Computed values

When C₇H₅NO₅Sr (P-1) is calculated with r²SCAN+rVV10, the bulk modulus B0 is 39 GPa.